DFT results

MACE-MPA-0 (machine-learned potential) predicts that Ag2Cu2TiS4 (I-42m) has a C44 of 13.70 GPa, a ν_VRH of 0.342, a polycrystalline longitudinal elastic wave velocity v_l of 4.114 km/s, a v_t (polycrystal) of 2.018 km/s and an elastic Debye temperature θ_D of 247.1 K.